## monoclinic zirconium oxide, complex of a lanthanum dopant on a zirconium site and a titanium dopant on a zirconium site, q = 0, S = 1/2, approximately C1 symmetry
PBEsol on HSE06 geometries results
remark: a lower, rearranged state exists
spin population summed over all La atoms: 0.01 electrons
spin population summed over all O atoms: 1.01 electrons
spin population summed over all Ti atoms: -0.01 electrons
spin population summed over all Zr atoms: -0.02 electrons